Simulation summary

| compound | space group | method | cell volume per atom [Å3/atom] |
|---|---|---|---|
| hexagonal TiCo<sub>6</sub>Si<sub>2</sub>Ge<sub>4</sub> | No. 187 | LDA | 11.8 |